We ran r2SCAN on Y2ScHf3Ir6 (Immm) and found that its DOS near EF (about ±0.4 eV) is 0.594 states/eV per atom.